Within rev-vdW-DF2, the band of the bend of OH bonded to Si (the highest in wavenumber of 3 such; one mode per cell) at the reacting site before the step O-H* + SiMe3(NMe2) → O-SiMe2(NMe2)* + CH4 on a-SiO<sub>2</sub> (4.1 OH/nm²) (1.5 nm² surface cell) (remark: such values missed their lab check in r2SCAN+rVV10; one small patch, and a learned potential made the glass) is found to have a harmonic wavenumber of 1143 cm-1.